Computed values

According to DD-PBE0 on HSE06 geometries, a vanadium dopant on a boron site in c-BN (charge +1, spin 1/2, about D2d symmetry, nucleus: B with 4 N at 1.56 to 1.57 Å, 3.62 Å from the atom with the most spin, mean of 4 alike) has an isotropic ¹¹B hyperfine coupling a of 0.19 MHz, an axial ¹¹B hyperfine coupling b (A∥ = a + 2b) of 0.60 MHz, a quadrupole coupling eQVzz/h of ¹¹B of -0.12 MHz and a net spin on the atom (in its Voronoi cell) of 0.000 electrons.